First-principles data

| compound | symmetry | theory | volume per atom [Å3/atom] |
|---|---|---|---|
| Ti4W6O25 | Cmmm, no. 65 | r2SCAN+U | 13 |